First-principles data

Crystal	Theory	Remark	Most stable charge with Fermi level in mid gap [e]	Highest stable charge [e]	Lowest stable charge [e]
Pd_S defect in a free-standing 1T-SnS2 monolayer	dielectric-dependent range-separated hybrid r2SCAN	a further charge may be stable	0.00	2	-1